{"formula": "Heusler ScPd₂Ga", "case": "lead on the gallium site, 25% Pb", "xc": "GGA-PBEsol", "density of states N(E) averaged over approximately E_F ± 0.4 eV [states/eV per atom]": 0.507}
{"formula": "ordered Sr₀.₂₅Ca₀.₇₅Pt₂", "sg": "Cm, monoclinic", "case": "lanthanum on the calcium site (next to 1 Ca, 12 Pt and 3 Sr), 1 in 9", "xc": "r2SCAN+SOC", "density of states N(E) averaged over approximately E_F ± 0.4 eV [states/eV per atom]": 0.551}
{"formula": "ordered Ta₀.₅Nb₀.₅FeB", "sg": "Amm2, orthorhombic", "case": "ruthenium on the iron site (next to 1 B, 4 Fe, 1 Nb and 4 Ta), 1 in 10", "xc": "HSE", "density of states N(E) averaged over approximately E_F ± 0.4 eV [states/eV per atom]": 0.249, "near-E_F spin polarization [%]": -6.99, "net magnetic moment of the simulation cell (spin only) [μ_B]": 22.17, "largest local magnetic moment (spin contribution) [μ_B]": 3.108}
{"formula": "Sc5Se4S", "sg": "I4/m", "xc": "SCAN+rVV10", "remark": "doubtful: the average over energy may be far from the value at the Fermi level itself, and can even change the other way", "density of states N(E) averaged over approximately E_F ± 0.4 eV [states/eV per atom]": 0.481}
{"formula": "MoNi5", "sg": "Cmmm", "case": "Fe substituting for Ni (site 3 of 3), 1 in 30", "xc": "r²SCAN", "density of states N(E) averaged over approximately E_F ± 0.4 eV [states/eV per atom]": 0.982, "near-E_F spin polarization [%]": -10.59, "net magnetic moment of the simulation cell (spin only) [μ_B]": 4.55, "largest local magnetic moment (spin contribution) [μ_B]": 2.992}
{"formula": "TiTa5Al2C4", "sg": "P-3m1", "xc": "GGA-PBEsol", "density of states N(E) averaged over approximately E_F ± 0.4 eV [states/eV per atom]": 0.248, "G_VRH [GPa]": 155.5, "polycrystalline Young's modulus (Hill) [GPa]": 379.4, "c11 [GPa]": 429.4, "c12 [GPa]": 121.0, "c13 [GPa]": 139.2}
{"formula": "CrFe₂AlC", "sg": "P4/mmm, tetragonal", "xc": "GGA-PBEsol", "density of states N(E) averaged over approximately E_F ± 0.4 eV [states/eV per atom]": 0.860, "near-E_F spin polarization [%]": -12.57, "largest local magnetic moment (spin contribution) [μ_B]": 1.079}
{"formula": "La₇YCo₃", "sg": "P3, trigonal", "xc": "r²SCAN", "remark": "doubtful: this method may have relaxed the cell to another structure than the given one", "density of states N(E) averaged over approximately E_F ± 0.4 eV [states/eV per atom]": 1.020}
{"formula": "CoPtSi", "sg": "P4/nmm, tetragonal", "xc": "DFT-LDA", "density of states N(E) averaged over approximately E_F ± 0.4 eV [states/eV per atom]": 0.846}
{"formula": "NbRhCo₂", "sg": "P4/mmm, tetragonal", "case": "copper on the rhodium site, 1 in 8", "xc": "GGA-PBEsol", "remark": "doubtful: the cells may differ in a second way, such as a distortion that only some of them made, so their differences needn't come from the stated change", "density of states N(E) averaged over approximately E_F ± 0.4 eV [states/eV per atom]": 0.912}
{"formula": "In3NAsSb", "sg": "Cm", "xc": "HSE", "density of states N(E) averaged over approximately E_F ± 0.4 eV [states/eV per atom]": 0.133}
{"formula": "Ta₂Nb₄CN₅", "sg": "Pmm2, orthorhombic", "case": "antimony on the tantalum site (next to 6 N), 1 in 8", "xc": "r²SCAN", "density of states N(E) averaged over approximately E_F ± 0.4 eV [states/eV per atom]": 0.286}
{"formula": "Fe₇Al₄Ge₆", "sg": "Im-3m, cubic", "case": "mercury on the aluminum site, 1 in 8", "xc": "BEEF-vdW", "density of states N(E) averaged over approximately E_F ± 0.4 eV [states/eV per atom]": 0.576, "near-E_F spin polarization [%]": -57.84, "net magnetic moment of the simulation cell (spin only) [μ_B]": 17.96, "largest local magnetic moment (spin contribution) [μ_B]": 1.730}
{"formula": "D03 trimanganese silicide", "case": "tin on the silicon site, 1 in 8", "xc": "EV93", "remark": "doubtful: the result may owe much to the strain of another method's geometry", "density of states N(E) averaged over approximately E_F ± 0.4 eV [states/eV per atom]": 0.685, "near-E_F spin polarization [%]": 90.00, "largest local magnetic moment (spin contribution) [μ_B]": 2.855}
{"formula": "La₃Pd₂Ag", "sg": "R-3c, rhombohedral", "xc": "rev-vdW-DF2", "density of states N(E) averaged over approximately E_F ± 0.4 eV [states/eV per atom]": 0.910}
{"formula": "Pt5B2", "sg": "P-1", "case": "neutral B interstitial, 28-atom cell", "xc": "r²SCAN", "density of states N(E) averaged over approximately E_F ± 0.4 eV [states/eV per atom]": 0.322}
{"formula": "Ti₂PdN", "sg": "P6₃/mmc, hexagonal", "case": "neutral nitrogen vacancy, 32-atom cell", "xc": "r²SCAN", "density of states N(E) averaged over approximately E_F ± 0.4 eV [states/eV per atom]": 0.757}
{"formula": "ordered W₀.₇₅Mo₀.₂₅O₂", "sg": "Cm, monoclinic", "case": "neutral oxygen vacancy (site 4 of 8), 36-atom cell", "xc": "r2SCAN+rVV10", "density of states N(E) averaged over approximately E_F ± 0.4 eV [states/eV per atom]": 0.256}
{"formula": "Co₃AuN", "sg": "Pm-3m, cubic", "case": "gallium on the gold site, 1 in 8", "xc": "DFT-LDA", "density of states N(E) averaged over approximately E_F ± 0.4 eV [states/eV per atom]": 1.179, "near-E_F spin polarization [%]": -52.75, "net magnetic moment of the simulation cell (spin only) [μ_B]": 29.18, "largest local magnetic moment (spin contribution) [μ_B]": 1.237}
{"formula": "Fe2Ir9Ni", "sg": "P4/mmm", "case": "neutral Ni vacancy, 48-atom cell", "xc": "r²SCAN", "density of states N(E) averaged over approximately E_F ± 0.4 eV [states/eV per atom]": 1.033, "near-E_F spin polarization [%]": 13.95, "net magnetic moment of the simulation cell (spin only) [μ_B]": 31.26, "largest local magnetic moment (spin contribution) [μ_B]": 3.225}
{"formula": "YPtPdIn", "sg": "P6₃mc, hexagonal", "case": "neutral platinum vacancy, 32-atom cell", "xc": "HSE", "density of states N(E) averaged over approximately E_F ± 0.4 eV [states/eV per atom]": 0.458}
{"formula": "Zr₄AuGa", "sg": "P4/mcc, tetragonal", "case": "neutral gold on the zirconium site, 24-atom cell", "xc": "r²SCAN", "density of states N(E) averaged over approximately E_F ± 0.4 eV [states/eV per atom]": 0.956}
{"formula": "CaIrO3", "sg": "P6322", "xc": "HSEsol", "density of states N(E) averaged over approximately E_F ± 0.4 eV [states/eV per atom]": 0.351}
{"formula": "NbWMo₂C₂", "sg": "P2₁, monoclinic", "xc": "r2SCAN+D3(BJ)", "density of states N(E) averaged over approximately E_F ± 0.4 eV [states/eV per atom]": 0.474}